Calculated properties

| Compound | System | Theory | Largest eigenvalue of the on-site force-constant matrix (all other atoms held fixed) [eV/Å²] | on-site IFC (intermediate axis, other atoms fixed) [eV/Å²] | on-site force constant along the softest direction (all other atoms fixed) [eV/Å²] |
|---|---|---|---|---|---|
| c-silicon | O_i defect, charge 0, C2 symmetry, atom: the defect's O, with 2 Si as neighbours | r2SCAN | 64.3 | 1.19 | 0.85 |